Simulation summary

* decomposition of surface-bound CH3C(O)CHC(CH2)O to surface-bound CH3C(O)CHCCH2 and oxygen adatom on Mo(321): r2SCAN+rVV10//rev-vdW-DF2 (remark: the same calculation in rev-vdW-DF2 missed its lab check) activation barrier from the adsorbed reactant 0.81 eV
* surface reaction SiClN(CH3)2(a) → N(CH3)2(a) + SiCl(a) over Si-terminated IrSi(011) (axes b < a < c): RPBE//rev-vdW-DF2 activation barrier from the adsorbed reactant 0.60 eV
* SiCl2_ads → SiCl_ads + Cl_ads on silicon-terminated NbSi2(10-12): RPBE//rev-vdW-DF2 activation barrier from the adsorbed reactant 0.27 eV, energy of the transition state relative to the gas-phase reactant -1.15 eV
* CHCHC dissociation into CHC and CH on the Ni-terminated (100) surface of δ-Ni2Si (lattice axes b < a < c): rev-vdW-DF2 (remark: this method missed its lab check) activation barrier from the adsorbed reactant 1.95 eV